* FeGe2 (P4/mmm, #123), ferromagnetic configuration: r²SCAN (remark: doubtful) formation enthalpy 0.14 eV per atom
* Ni2TaZn (P4/mmm, #123): HSE formation enthalpy -0.19 eV per atom
* PdBaP (P63/mmc, #194): TM formation enthalpy -0.92 eV per atom
* AgPtSr2 (R3m, #160): r2SCAN+SOC (remark: doubtful: it includes the strain energy of another functional's geometry) formation enthalpy -0.46 eV per atom
* InAu5Co4 (P4/mmm, #123): MACE-MPA-0 (machine-learned potential) formation enthalpy 0.25 eV per atom
* RbKCs2S6 (Cm, #8): HSE formation enthalpy -0.88 eV per atom
* Mn3MoTe8 (R-3m, #166): rev-vdW-DF2 formation enthalpy -0.12 eV per atom
* AuCr2N (Pmmn, #59): OFR2 (remark: not the ground state; doubtful: it includes the strain energy of another functional's geometry) formation enthalpy -0.21 eV per atom